Simulation summary

L12 TiPd3, tantalum incorporated on the titanium sublattice, 1/8 substitution | MACE-MPA-0 (machine-learned potential) | energy of substitution: 0.99 eV
tetragonal CaPt4Si2 [P42/mnm, tetragonal], hafnium incorporated on the calcium sublattice, 1/4 substitution | r2SCAN-L | energy of substitution: 0.99 eV